Q: What does r2SCAN+rVV10//rev-vdW-DF2 give for the reaction Rh(Me-amd)(CO)2* → Rh(CH3NC(CH3)NCH2)(CO)2* + H* on Rh(111) precovered with 6.4 CH3 per nm² (1.57 nm² cell, Me-amd: N,N'-dimethylacetamidinate) (remark: the same calculation in rev-vdW-DF2 missed its lab check on clean surfaces' barriers; the slab's lower magnetic state isn't used)?
A: The activation barrier from the adsorbed reactant is 0.97 eV and the energy of the transition state less that on the clean surface, both relative to the gas is 1.40 eV.

Task: estimate the RPBE//r2SCAN+rVV10 result for the ligand transfer F* + SiCl4 → Cl* + SiFCl3, which hands Cl to a top Al atom (originally bonded to 5 F) on (112̄0) face of alpha-AlF₃ (cell area 1.39 nm²) (remark: not checked against measurements).
Answer: adsorption energy before reaction (negative if bound) 0.39 eV, reaction energy (from the separated reactants to the separated products) -0.09 eV, reaction energy (from the separated reactants to the adsorbed products, before desorption) 0.47 eV and desorption energy of the gaseous product -0.56 eV

Q: What does RPBE//rev-vdW-DF2 give for SiH2I2 adsorbed on Ru/Si-terminated CsCl-type RuSi(110) precovered with 7.2 Cl per nm² (0.97 nm² cell) (remark: the same calculation in rev-vdW-DF2 missed its lab check on clean surfaces; the layer rearranges into a higher form than its reference, and a lower one may exist; an adsorbed state may be short-lived; it may split as it lands; it binds differently on the clean surface)?
A: The change in adsorption energy from the clean surface (positive if weaker) is 1.46 eV.

Task: estimate the r2SCAN+rVV10 result for the reaction Ge-H* + GaMe3 → Ge-Me* + GaHMe2 (ligand's swap with surface hydrogen) on Ge(100)-(2×1), with one H on each dimer atom (1.28 nm² cell) (remark: not checked against measurements).
Answer: activation barrier (from the adsorbed state) 1.16 eV, transition-state energy (relative to the separated reactants) 0.63 eV, reverse barrier (from the adsorbed products) 1.12 eV and overall barrier (largest rise from any state to a later one, desorption included) 1.16 eV